At the DFT-HSE06 level, a Cd-for-In substitution in Au1 Bi1 In1 Ni3 (P3m1, trigonal) (sublattice concentration 1/6) shows a density of states within about 0.4 eV of the Fermi energy of 0.368 states/eV per atom.
According to HSE06+D3(BJ), an Al-for-Si substitution in 1T-SiTe2 (Al doping level: 4.17%) has a density of states within about 0.4 eV of the Fermi energy of 0.346 states/eV per atom.
According to DFT (LDA), a neutral Sr vacancy (8-fold site) in Sr5Ga2Sn (Fmmm) (32-atom cell) has a density of states within about 0.4 eV of the Fermi energy of 0.766 states/eV per atom.
At the SCAN+rVV10 level, Pt4 S4 Se6 Ti1 (P3m1, trigonal) shows a density of states within about 0.4 eV of the Fermi energy of 0.181 states/eV per atom.
According to DFT-PBEsol, Cl substituting for B in BaIr2B2 (I4/mmm) (1 in 10) has a density of states within about 0.4 eV of the Fermi energy of 0.324 states/eV per atom.
According to DFT (LDA), Cu2Pd5 (C2/m) has a density of states within about 0.4 eV of the Fermi energy of 1.224 states/eV per atom.
At the DFT-PBEsol level, a Se-for-S substitution in Pt1 S1 Sb1 (P213, cubic) (sublattice concentration 1/8) shows a density of states within about 0.4 eV of the Fermi energy of 0.417 states/eV per atom.
At the DFT-PBEsol level, neutral Ge on the Cu site (site 2 of 3) in Ag1 Cu4 Ge3 La2 (P-4m2, tetragonal) (30-atom supercell) shows a density of states within about 0.4 eV of the Fermi energy of 0.429 states/eV per atom.